crystal	space group	system	theory	remark	result
tetragonal Na₂GeI₄	I4/mmm	-	r2SCAN meta-GGA	-	mh* (harmonic average over directions) 0.127 m₀
tetragonal Pb₂STe	I4̄2d	-	r2SCAN meta-GGA	doubtful	mh* (harmonic average over directions) 0.600 m₀
monoclinic C₁₀H₄F₃NO₂S	P2₁/c	P = 8 GPa	TASK	doubtful	mh* (harmonic average over directions) 4.318 m₀
monoclinic Cs₄Li₃AgTi₂Te₈	C2	+1% biaxial strain parallel to (001)	DFT (PBEsol)	-	mh* (harmonic average over directions) 0.710 m₀; ΔE vs. the undeformed cell 0.550 meV per atom; ⟨σ∥⟩ (tension positive) 0.280 GPa
rhombohedral Mg₄Ge₃Se₅Te₂	R3m	-3% biaxial strain parallel to (0001)	mBEEF	-	mh* (harmonic average over directions) 1.327 m₀
rhombohedral Be₂Zn₃S₃Te₂	R3m	sheared by +5.4% between the [0001] and [11̄00] axes	r2SCAN meta-GGA	-	mh* (harmonic average over directions) 0.338 m₀; ΔE vs. the undeformed cell 5.572 meV per atom; σ_shear 1.578 GPa
monoclinic MgSn₂I₆	C2/m	-	r2SCAN+rVV10	-	mh* (harmonic average over directions) 1.033 m₀; Voigt–Reuss–Hill shear modulus 6.68 GPa; E_VRH 17.42 GPa; Poisson's ratio (Hill) 0.304
trigonal HgZn₃S₄	P3m1	-2% biaxial strain parallel to (0001)	GLLB-SC	-	mh* (harmonic average over directions) 0.547 m₀
tetragonal MgSbAlTe₄	I4̄	-	mTASK	-	mh* (harmonic average over directions) 0.412 m₀
Cu4Sb4Se3STe4	Pm	-1% biaxial strain in the (001) plane	r2SCAN+D3(BJ)	doubtful	mh* (harmonic average over directions) 0.394 m₀
tetragonal Pb₂ZrTiO₆ (PZT 50/50)	P4/mmm	-	TASK	doubtful	mh* (harmonic average over directions) 0.531 m₀
Sr2ZrHfO6	Fm-3m	-	r2SCAN+rVV10	doubtful	mh* (harmonic average over directions) 1.246 m₀
In2GaAlP4	R3m	+1.6% biaxial strain in the (0001) plane	r2SCAN meta-GGA	-	mh* (harmonic average over directions) 0.237 m₀; ΔE vs. the undeformed cell 5.688 meV per atom; ⟨σ∥⟩ (tension positive) 2.498 GPa
InGa2TeSe2	-	sheet, +1% uniaxial strain in its plane, at right angles to a shortest lattice vector	DFT-LDA	-	mh* (harmonic average over directions) 0.218 m₀; ΔE vs. the undeformed cell 0.614 meV per atom; σ2D (uniaxial, tensile positive) 0.595 N/m
monoclinic GeBr₄ (germanium(IV) bromide)	C2/c	-	HSE06+D3	doubtful	mh* (harmonic average over directions) 3.445 m₀
monoclinic Y₆ScGaN₈	P2/m	+1.5% biaxial strain parallel to (001)	r2SCAN meta-GGA	-	mh* (harmonic average over directions) 0.419 m₀; ΔE vs. the undeformed cell 7.066 meV per atom; ⟨σ∥⟩ (tension positive) 5.606 GPa